BiIn$_{3}$Te$_{4}$ in I4/mmm, tetragonal, point defect Va$_{\mathrm{Bi}}^{0}$, 32-atom supercell, referenced to the pure elements
functional: PBEsol
defect formation energy: 0.12 eV

MgRh$_{2}$Ta in P4/mmm, tetragonal, (110) face, 4.3 Å thick
functional: MACE-MPA-0 (machine-learned potential)
γ$_{surf}$: 1.65 J m⁻²

As$_{2}$NiRb$_{2}$ in Cmcm, orthorhombic, (100) face, 6.8 Å thick
functional: BEEF-vdW
calculated energy band gap: 0.00 eV

BiN9 in P-1, O substituting for N (site 1 of 9), 1 in 36
functional: rVV10
substitutional energy: -0.47 eV